First-principles data

orthorhombic CsCeScS5 (space group Cmcm) by r²SCAN+rVV10 => c-axis hole mass m_h,c 0.78 m₀, a-axis hole effective mass 2.2 m₀, hole effective mass along the b axis 3.8 m₀
KMnVCl6 (space group P312) by r²SCAN+U+rVV10 => valence-band hole effective mass within the ab plane 4.6 m₀, c-axis hole mass m_h,c 6.1 m₀
rhombohedral Sn5O(PO4)6 (space group R-3) by r2SCAN => valence-band hole effective mass within the ab plane 9.6 m₀, c-axis hole mass m_h,c 7.2 m₀
PuH2Cl8 (space group P-1) by r²SCAN+rVV10 => m_h* (4° from a*) 2.6 m₀, hole effective mass at 4° from the b axis 4.8 m₀, effective hole mass along a direction tilted 2° from the normal to the a–b plane 26 m₀
triclinic C11H18Cl2N4OZn (space group P-1) by r²SCAN+rVV10 => hole effective mass at 9° from [1−10] 9.1 m₀, hole effective mass at 15° from [110] 20 m₀
Ba2MoO5 (space group I4mm) by r2SCAN => valence-band hole effective mass within the ab plane 9.3 m₀, c-axis hole mass m_h,c 36 m₀
monoclinic C2H7ClN4S (space group P21/c) by r²SCAN+rVV10 => m_h* (2° from c) 2.8 m₀, hole effective mass along the b axis 3.9 m₀, m_h* (2° from a*) 32 m₀
orthorhombic K2PtTe2 (space group Immm) by r²SCAN+rVV10 => a-axis hole effective mass 0.98 m₀, hole effective mass along the b axis 1.2 m₀, c-axis hole mass m_h,c 3.8 m₀
monoclinic CsRbCoCl4 (space group P21/m) by r²SCAN+U+rVV10 => hole effective mass along the b axis 6.1 m₀, m_h* (9° from a) 24 m₀, effective hole mass along a direction tilted 9° from the normal to the a–b plane 39 m₀
monoclinic Rb2TeO3 (space group C2/m) by r2SCAN => effective hole mass along a direction tilted 15° from the normal to the a–b plane 3.2 m₀, m_h* (15° from a) 8.0 m₀, hole effective mass along the b axis 16 m₀
Ag2SeS3 (space group Cc) by r2SCAN => hole effective mass along the b axis 1.2 m₀, m_h* (3° from a) 1.5 m₀, effective hole mass along a direction tilted 3° from the normal to the a–b plane 4.1 m₀
triclinic K2CaCr2O8·2H2O (space group P-1) by r2SCAN => m_h* (7° from a*) 5.9 m₀, hole effective mass at 14° from [011] 11 m₀, hole effective mass at 8° from [01−1] 22 m₀
hexagonal YBr2F (space group P63/mmc) by r²SCAN+rVV10 => valence-band hole effective mass within the ab plane 3.4 m₀, c-axis hole mass m_h,c 0.53 m₀
C4H8Cl4O2Te (space group Cmcm) by r²SCAN+rVV10 => c-axis hole mass m_h,c 1.0 m₀, hole effective mass along the b axis 4.1 m₀, a-axis hole effective mass 4.7 m₀
rhombohedral Tl2PuTa3O12 (space group R-3m) by r2SCAN => valence-band hole effective mass within the ab plane 3.6 m₀, c-axis hole mass m_h,c 1.4 m₀
orthorhombic KBeP3O9 (space group P212121) by r2SCAN => c-axis hole mass m_h,c 7.2 m₀, hole effective mass along the b axis 36 m₀
monoclinic Cs3Ca2PaO6 (space group C2/m) by r2SCAN => hole effective mass along the b axis 2.7 m₀, effective hole mass along a direction tilted 8° from the normal to the a–b plane 3.1 m₀, m_h* (8° from a) 8.0 m₀
monoclinic KCoTiS3 (space group P21/m) by r2SCAN => hole effective mass along the b axis 2.0 m₀, m*_h (∥ [101]) 4.2 m₀
monoclinic AuIrSe4 (space group P2/m) by r2SCAN => hole effective mass at 8° from [10−1] 0.46 m₀, hole effective mass along the b axis 0.48 m₀, m_h* (26° from a*) 3.1 m₀
orthorhombic Pb6O(BO3)3F (space group Pbcm) by r2SCAN => c-axis hole mass m_h,c 1.3 m₀, a-axis hole effective mass 4.9 m₀, hole effective mass along the b axis 41 m₀
rhombohedral Li3Y3SnS8 (space group R-3m) by r2SCAN => valence-band hole effective mass within the ab plane 2.3 m₀, c-axis hole mass m_h,c 0.51 m₀
orthorhombic AcInO3 (space group Pnma) by r2SCAN => a-axis hole effective mass 0.81 m₀, c-axis hole mass m_h,c 1.4 m₀, hole effective mass along the b axis 5.9 m₀
triclinic GaCrF3 (space group P-1) by r²SCAN+U+rVV10 => hole effective mass at 4° from [110] 0.21 m₀, hole effective mass at 6° from [1−1−1] 2.9 m₀, hole effective mass at 12° from [101] 5.3 m₀
orthorhombic SrZnP14 (space group Pnma) by r2SCAN => hole effective mass along the b axis 1.4 m₀, c-axis hole mass m_h,c 2.5 m₀, a-axis hole effective mass 3.5 m₀